Calculated properties

Compound & Symmetry & Theory & ⟨d$_{NN}$⟩ (Sn site, 4-fold coordination) [Å] \\
\hline
Zn$_{3}$SnTeSe$_{3}$ & Pm, No. 6 & HSE06 & 2.904 \\
Cu$_{2}$Y$_{2}$Sn$_{2}$As$_{3}$P & Cm, No. 8 & r2SCAN & 2.697 \\